Compound; Case; Functional; Remark; Energy to dissolve rutile TiO₂ in the host and precipitate monoclinic ZrO₂ [eV per Ti]; ΔE_vac(doped) − ΔE_vac(undoped) with ΔE_vac taken as dopant-side face minus far face [eV]
Pca2_1 ZrO₂ (100) slab in vacuum (6 cation layers); polar axis c, 1×2 cell, bare, doped with 1 Ti for Zr per 51 Å² cell, dopants in the second cation layer; r²SCAN on r²SCAN+rVV10 geometries; "not checked against measurements; the doped film is only metastable"; 0.025; -0.02